First-principles data

Compound  Theory  Longest I–X distance (X = first-shell neighbor) [angstrom]
alpha-beryllium iodide  PBE+D3(BJ)  2.418